First-principles data

When a C atom (in C12H33HfN4, which has no bond to the surface; bonded to 2 H, N and C; C-N 1.46 Å, C-C 1.51 Å) of reacted Hf(NEtMe)4 (turned into C12H33HfN4 (with H from the slab, with no bond to the surface)) on Ru(0001), with a full layer of H in fcc hollows (coverage 0.63 per nm²) is calculated with r²SCAN+rVV10 (remark: other products may be lower), the bond length C-H is 1.10 Å and the height above the adsorbate-free surface's top heavy atom is 3.9 Å.
We ran r²SCAN+rVV10 on a C atom (bonded to 3 H and C) of intact adsorbed EtCOOH on fluorinated monoclinic HfO2(-111), with 18.3 F per nm² (coverage 0.76 per nm²) (remark: the surface is metastable, as it has a lower form; a bond of the surface opens) and found that its bond length C-H is 1.09 Å, its bond length C-C is 1.52 Å and its height above the adsorbate-free surface's top heavy atom is 2.0 Å.
When a C atom (bonded to 2 H, O and C) of intact adsorbed EtOH on surface-hydroxylated anatase TiO2(001) (4.7 OH_t/nm²) (θ = 0.78 nm⁻²) is calculated with r²SCAN+rVV10 (remark: the real surface's full reconstruction is left out), the bond length C-H is 1.09 Å, the bond length C-O is 1.45 Å, the bond length C-C is 1.51 Å and the height above the adsorbate-free surface's top heavy atom is 1.6 Å.
When a C atom (in a molecule with no bond to the surface; bonded to H and 2 C; one of 4 alike) of intact adsorbed benzotriazole on hydroxylated α-Al2O3(0001), with 15.3 bridging OH per nm² (coverage 0.73 per nm²) is calculated with r²SCAN+rVV10, the bond length C-H is 1.08 Å, the shortest bond length C-C is 1.38 Å, the longest bond length C-C is 1.40 Å and the height above the adsorbate-free surface's top heavy atom is 3.5 Å.
When a C atom (in C6H14N; bonded to 3 H and C; one of 4 alike) of the adsorbed product of the step SiH3(NiPr2) → SiH3* + NiPr2* on bare Al(111) (coverage 0.91 per nm²) is calculated with r²SCAN+rVV10 (remark: the product may have lower forms), the bond length C-H is 1.09 Å, the bond length C-C is 1.53 Å and the height above the adsorbate-free surface's top heavy atom is 3.9 Å.
When a C atom (in C6H14N; bonded to H, N and 2 C; C-N 1.51 Å, C-C 1.53 Å) of the adsorbed product of the step SiH3(NiPr2) → SiH3* + NiPr2* on W(110)-(2×1) with 0.5 ML of O in threefold hollow sites (θ = 0.88 nm⁻²) is calculated with r²SCAN+rVV10 (remark: the product may have lower forms), the bond length C-H is 1.10 Å and the height above the adsorbate-free surface's top heavy atom is 1.8 Å.
When a C atom (in C4H12NSi; bonded to 3 H and N; one of 2 alike) of reacted SiMe3(NMe2) (split into C4H12NSi (on C and Si) and CH3 (on Si)) on bare 4H-SiC(11-20) (θ = 0.93 nm⁻²) is calculated with r²SCAN+rVV10 (remark: other products may be lower), the bond length C-H is 1.09 Å, the bond length C-N is 1.50 Å and the height above the adsorbate-free surface's top heavy atom is 2.2 Å.
When a C atom (in C2H6In; bonded to 3 H and In; C-In 2.16 Å) of the adsorbed product of the step InMe3 → InMe2* + Me* on clean (110)-oriented InP surface (θ = 0.68 nm⁻²) is calculated with r²SCAN+rVV10 (remark: the product may have lower forms), the bond length C-H is 1.09 Å and the height above the adsorbate-free surface's top heavy atom is 3.2 Å.